DFT results

SnGeSSe (space group R3m, #160), (11-20)-oriented surface, 8.0 Å thin film by PBE (remark: doubtful: it includes the strain energy of another functional's geometry) -> surface energy γ 0.3 J m-2
SnGeSi2O8 (space group C2/m, #12), neutral O vacancy defect (Vac_{O}) (next to 1 Ge, 1 Si and 1 Sn), calculated in a cell of 36 atoms by r2SCAN -> calculated widest gap in the density of states around E_F 3.335 eV, calculated E_gap (HOMO-LUMO) 3.335 eV
L12 Pd3Fe (space group Pm-3m) by PBEsol -> DOS within ~0.2 eV of E_F 0.915 states/eV per atom, spin polarisation in the vicinity of the Fermi level -49.36 %, largest single-site spin moment (m_max) 3.244 Bohr magnetons [lab value: ordered moment = 2.73 μB (Cu3Au type, for Fe, 300 K, neutron diffraction and magnetization)]
t-zirconia, (100)-oriented surface, 9.1 Å thin film by PBE -> calculated bandgap energy 2.9 eV [lab value: bulk ZrO2 (tetragonal, P42/nmc): band gap = 5.8 eV]
TiCuSb (space group P63/mmc), Zr substituting for Ti, 1 in 12 by PBE -> ΔE_sub -0.4 eV
Ti2NbN3 (space group I4/mmm, #139), (001)-oriented surface, 6.4 Å thin film by PBEsol -> surface energy γ 1.6 J m-2
Ga3Al3As2P4 (space group Cm, #8) by PBEsol -> ΔH_f -0.4 eV/atom
Nb3Sb (space group Pm-3n) by PBEsol -> DOS within ~0.4 eV of E_F 0.735 states/eV per atom, arithmetic mean of the Voigt and Reuss shear moduli 89.26 GPa, aggregate Young's modulus Y (VRH) 231.1 GPa, elastic stiffness coefficient c11 335.9 GPa, elastic stiffness coefficient c12 113.2 GPa, elastic stiffness coefficient c44 76.95 GPa
ZrMo2 Laves phase, neutral B at an interstitial site (B_{i}), calculated in a cell of 24 atoms by rSCAN -> DOS within ~0.4 eV of E_F 0.612 states/eV per atom
Mg2ZnSi3N6 (space group Cm, #8), (010)-oriented surface, 13.8 Å thin film by PW91 -> conduction band minimum below the vacuum level 3.4 eV
ordered ZnS0.5Se0.5 (space group P-4m2, #115), neutral S-on-Se antisite defect (S_{Se}), 32-atom host supercell, chemical potentials taken from the elemental phases by PBE -> energy of formation -0.2 eV
In3P2As (space group Cm) by PBEsol -> arithmetic mean of the Voigt and Reuss shear moduli 29.71 GPa, aggregate Young's modulus Y (VRH) 76.97 GPa, Voigt-Reuss-Hill Poisson ratio ν_VRH 0.295, empirical Vickers hardness estimate 4.487 GPa
cubic Laves phase MgCu2, neutral Mg vacancy defect (Vac_{Mg}), Mg-rich limit, 24-atom supercell by r2SCAN -> energy of formation 1.6 eV
ordered Si0.5Sn0.5 (space group R-3m, #166), Al substitutional on Sn (Al_{Sn}), dopant: Al, 12.5% by LDA -> DOS within ~0.4 eV of E_F 0.214 states/eV per atom
W2Mo5 (space group C2/m, #12) by WC -> DOS within ~0.4 eV of E_F 0.592 states/eV per atom
ordered Ge0.4Sn0.6 (space group C2/m, #12), As substitutional on Ge (As_{Ge}) (site 1 of 2), site fraction 1/12 by SevenNet-0 (machine-learned potential) -> ΔE_sub 0.0 eV